{"formula": "Al2NP", "sg": "P3m1", "xc": "GGA-PBEsol", "second-order elastic constant C44 [GPa]": 43.78, "Voigt-Reuss-Hill Poisson ratio ν_VRH": 0.301, "empirically predicted hardness HV [GPa]": 8.094, "speed of sound (longitudinal, polycrystalline) [km/s]": 8.284, "S-wave velocity of the polycrystalline material [km/s]": 4.419, "Debye temperature (elastic) [K]": 596.4}
{"formula": "CdRuNiPb", "sg": "F-43m, no. 216", "xc": "GGA-PBEsol", "second-order elastic constant C44 [GPa]": 62.71, "Voigt-Reuss-Hill Poisson ratio ν_VRH": 0.409}